First-principles data

DFT (r2SCAN) predicts that the (01-2) surface of Ba3Fe3N5 (P-1) has a surface formation energy of 0.53 J/m².

DFT (r2SCAN) gives the (001) surface of alpha-Nb₂C (#62) a surface formation energy of 3.21 J/m².

DFT (r2SCAN) predicts that the (010) surface of Sc₈Ni₂Ru intermetallic (#12) (ISPIN = 1) has a surface formation energy of 1.46 J/m².

DFT (r2SCAN) predicts that the (331) surface of L21 Co₂CrGa has a surface formation energy of 2.45 J/m².

r2SCAN+rVV10 gives the (111) surface of In₂SnTe (indium tin telluride) (#122) a surface formation energy of 0.56 J/m².

DFT (r2SCAN) predicts that the (101̄4) surface of Zr₂FeNiSb₂ (zirconium iron nickel antimonide) (#160) (ISPIN = 1) (remark: may be polar) has a surface formation energy of 1.89 J/m².

DFT (r2SCAN) gives the (110) surface of CsGaS₃ (cesium gallium sulfide) (#14) a surface formation energy of 0.11 J/m².

r2SCAN+rVV10 gives the (0001) surface of La5Sb3 (P63/mcm) a surface formation energy of 0.91 J/m².

DFT (r2SCAN) gives the (011) surface of Gd11YAl20O48 (F222) a surface formation energy of 1.69 J/m².

DFT (r2SCAN) gives the (101) surface of Ag₃CuS₂ (silver copper sulfide) (#88) (remark: perhaps lowered by a distortion) a surface formation energy of 0.40 J/m².

DFT (r2SCAN) predicts that the (021) surface of HfV₄₇N₂₄ (hafnium vanadium nitride) (#8) has a surface formation energy of 2.81 J/m².

DFT (r2SCAN) predicts that the (101̄) surface of MgNiSi₂ (magnesium nickel silicide) (#11) (ISPIN = 1) has a surface formation energy of 1.15 J/m².

DFT (r2SCAN) predicts that the (102) surface of Ge1 N4 Si1 Zn2 (#4) has a surface formation energy of 1.98 J/m².

DFT (r2SCAN) gives the (010) surface of B3 Ba1 Li1 S6 (#9) a surface formation energy of 0.54 J/m².

DFT (r2SCAN) gives the (0001) surface of Cu15Te8 (P3m1) a surface formation energy of 0.08 J/m².

DFT (r2SCAN) predicts that the (0001) surface of B1 C1 Li1 (#194) has a surface formation energy of 1.25 J/m².